DFT results

PBEsol on HSE06 geometries gives Ti at the Al position (TiAl) in wurtzite aluminum nitride (P6_3mc, No. 186) (charge 0, spin 1/2, about Cs symmetry, nucleus: N with 3 Al at 1.87 to 1.88 Å and 1 Ti at 2.06 Å, 2.06 Å from the atom with the most spin) an isotropic ¹⁴N hyperfine coupling a of -3.47 MHz, an axial ¹⁴N hyperfine coupling b (A∥ = a + 2b) of 1.20 MHz, a quadrupole coupling eQVzz/h of ¹⁴N of 0.35 MHz and a net spin on the atom (in its Voronoi cell) of 0.033 electrons. DD-PBE0 on HSE06 geometries predicts that a pair made of Sc at the Ga position and Ca at the Ga position (ScGa–CaGa) in hexagonal gallium nitride (charge +1, spin 1, about Cs symmetry, nucleus: N with 3 Ga at 1.96 to 1.99 Å and 1 Ca at 2.25 Å, with the most spin, mean of 2 alike) has an isotropic ¹⁴N hyperfine coupling a of 12.1 MHz, an axial ¹⁴N hyperfine coupling b (A∥ = a + 2b) of 16.6 MHz, a quadrupole coupling eQVzz/h of ¹⁴N of 3.47 MHz and a net spin on the atom (in its Voronoi cell) of 0.698 electrons. r2SCAN on HSE06 geometries predicts that a pair made of Mg at the B position and Mg at the B position (MgB–MgB) in h-boron nitride (at the measured lattice, charge -1, spin 1/2, about C1 symmetry, nucleus: N with 2 B at 1.40 Å and 1 Mg at 1.94 Å, 2.73 Å from the atom with the most spin) (remark: this charge is never the stable one; in a test radical the isotropic part was over 25% off the all-electron value) has an isotropic ¹⁴N hyperfine coupling a of 15.6 MHz and an axial ¹⁴N hyperfine coupling b (A∥ = a + 2b) of 3.41 MHz.